compound; space group; method; result
tetragonal cesium thallium tin bromide (Cs₂TlSn₂Br₇); I4/mmm; r2SCAN+rVV10; "in-plane electron effective mass m*ab 0.18 mₑ; effective mass of electrons along the crystallographic c axis 10 mₑ"
orthorhombic aluminum oxide chloride; Pmmn; r2SCAN+rVV10; "a-axis electron effective mass 0.35 mₑ; effective mass of electrons along the crystallographic c axis 0.41 mₑ; electron effective mass me* along the b direction 0.46 mₑ"
tetragonal potassium gold oxide (KAuO); I4/mmm; DFT (r2SCAN); "in-plane electron effective mass m*ab 0.45 mₑ; effective mass of electrons along the crystallographic c axis 1.3 mₑ"
Co2Cr3O12; Pbcn; r2SCAN+U; "effective mass of electrons along the crystallographic c axis 1.3 mₑ; electron effective mass me* along the b direction 1.4 mₑ"
tetragonal K₂HgBr₂F₂; I4/mmm; r2SCAN+rVV10; "in-plane electron effective mass m*ab 0.61 mₑ; effective mass of electrons along the crystallographic c axis 0.39 mₑ"
Ba2TeSe2; I4/mmm; r2SCAN+rVV10; "in-plane electron effective mass m*ab 1.2 mₑ; effective mass of electrons along the crystallographic c axis 0.19 mₑ"
triclinic C₇H₇Cl₂NO₂S; P1̄; r2SCAN+rVV10; "electron effective mass me* at 21° to [111̄] 1.1 mₑ; electron effective mass me* at 25° to [11̄1] 1.8 mₑ; electron effective mass me* at 22° to [011] 11 mₑ"
HgInSeBr; P3m1; r2SCAN+rVV10; "in-plane electron effective mass m*ab 0.19 mₑ; effective mass of electrons along the crystallographic c axis 0.16 mₑ"
orthorhombic cesium magnesium hydride (Cs₄Mg₃H₁₀); Cmce; DFT (r2SCAN); "effective mass of electrons along the crystallographic c axis 0.54 mₑ; a-axis electron effective mass 0.57 mₑ; electron effective mass me* along the b direction 0.72 mₑ"
Sr2VMoO6; Cmme; r2SCAN+U; "a-axis electron effective mass 0.24 mₑ; electron effective mass me* along the b direction 2.8 mₑ; effective mass of electrons along the crystallographic c axis 3.3 mₑ"
monoclinic lithium lutetium iodide (Li₃LuI₆); C2; r2SCAN+rVV10; "me* at 13° from the (100) plane normal 0.93 mₑ; electron effective mass me* along the b direction 1.0 mₑ; electron m* at 13° relative to the c axis 1.2 mₑ"
monoclinic lutetium titanium oxide (LuTiO₃); Cc; r2SCAN+U; "electron effective mass me* along the b direction 2.1 mₑ; a-axis electron effective mass 2.3 mₑ"
hexagonal cesium cadmium sulfide (Cs₆CdS₄); P6₃mc; r2SCAN+rVV10; "in-plane electron effective mass m*ab 0.45 mₑ; effective mass of electrons along the crystallographic c axis 0.50 mₑ"
monoclinic sodium barium actinium telluride (NaBa₂AcTe₄); P2/m; r2SCAN+rVV10; "electron effective mass me* along the b direction 0.28 mₑ; electron effective mass along [101] 0.30 mₑ; electron effective mass along [101̄] 3.0 mₑ"
Rb2PaF6; P42/mnm; DFT (r2SCAN); "in-plane electron effective mass m*ab 0.65 mₑ; effective mass of electrons along the crystallographic c axis 0.77 mₑ"
monoclinic zirconium cobalt rhodium antimonide (Zr₂CoRhSb₂); Pm; DFT (r2SCAN); "me* at 4° from the (100) plane normal 1.3 mₑ; electron effective mass me* along the b direction 1.8 mₑ; electron m* at 4° relative to the c axis 4.4 mₑ"